When the (130) facet of La1 Sb3 Te1 Th2 in Cc is calculated with r2SCAN+rVV10, the surface energy is 1.06 J/m².
When the (01-12) facet of H7 Hf1 Y2 in P-3m1 is calculated with DFT-r2SCAN, the surface energy is 1.04 J/m².
We ran DFT-r2SCAN on the (100) facet of CF-type CaAl2O4 and found that its surface energy is 1.45 J/m².
We ran DFT-r2SCAN on the (111) facet of Al1 B4 Cr1 Ni1 Tc1 V2 in Pmm2 and found that its surface energy is 2.63 J/m².
When the (10-16) facet of Fe1 Sb6 Ti5 in P-3m1 is calculated with DFT-r2SCAN, the surface energy is 1.07 J/m².
When the (101) facet of Al2 B6 Cr4 Ni1 Tc2 in Cmmm (no spin) is calculated with DFT-PBEsol, the surface energy is 2.64 J/m².
When the (10-10) facet of Co3 Fe1 in P-6m2 is calculated with DFT-r2SCAN, the surface energy is 2.24 J/m².
When the (11-23) surface of Ir3B in R-3c is calculated with DFT-r2SCAN, the surface energy is 1.91 J/m².
We ran DFT-r2SCAN on the (001) facet of Au1 Ca2 O6 Ru1 in Imma and found that its surface energy is 1.32 J/m².
When the (0001) facet of B1 N1 in P6_3/mmc is calculated with DFT-r2SCAN, the surface energy is 0.06 J/m².
When the (101) facet of Al1 Cu1 N4 W2 in Pnnm is calculated with DFT-r2SCAN (remark: may be polar), the surface energy is 1.91 J/m².
When the (11-20) surface of Sr4RuO6 in R-3c is calculated with DFT-r2SCAN, the surface energy is 0.89 J/m².
We ran DFT-r2SCAN on the (10-14) facet of La5 Rh3 Se2 in P-3m1 and found that its surface energy is 0.80 J/m².
We ran DFT-r2SCAN on the (100) surface of titanite-type CaSi2O5 in C2/c and found that its surface energy is 0.58 J/m².
We ran DFT-r2SCAN on the (100) facet of Al1 Hf2 Ir1 Li2 Pt1 Sn1 in Cc (remark: may be polar) and found that its surface energy is 1.72 J/m².
When the (001) facet of Ba2 Fe3 O8 in C2 is calculated with r2SCAN+U, the surface energy is 0.71 J/m².
We ran DFT-r2SCAN on the (210) facet of As1 Co3 Re1 S7 Zn2 in P-43m (no spin) (remark: may be polar) and found that its surface energy is 1.08 J/m².
We ran DFT-r2SCAN on the (001) facet of Lu1 Mg1 N5 O15 in P1 (remark: may be polar) and found that its surface energy is 0.27 J/m².
We ran r2SCAN+rVV10 on the (10-10) facet of Br1 Cl1 Gd1 in P6_3mc and found that its surface energy is 0.60 J/m².
We ran DFT-r2SCAN on the (11-1) facet of Ba2 Fe3 Ge4 Ru1 in C2 and found that its surface energy is 0.79 J/m².
We ran DFT-r2SCAN on the (210) surface of MnTe2 in Pnnm (remark: perhaps lowered by a distortion) and found that its surface energy is 0.41 J/m².
We ran DFT-r2SCAN on the (11-21) surface of Mo2C in P-31m and found that its surface energy is 2.50 J/m².
We ran DFT-r2SCAN on the (100) facet of Cr23C6-type Co20Al3B6 and found that its surface energy is 2.62 J/m².
We ran DFT-r2SCAN on the (011) facet of Au7 Pd4 Y1 in P-1 and found that its surface energy is 1.08 J/m².